chlorine substituting for oxygen in amorphous InGaZnO4 generated with a cooling rate of 3 K/ps, at an O site originally bonded to Ga at 1.89 Å, Ga at 1.89 Å, Ga at 1.92 Å by DD-PBE0 (remark: a learned potential made the glass; not checked against measurements; one site in one model; includes a lasting rearrangement of the glass) => transition level below conduction band (+1/-1) -0.40 eV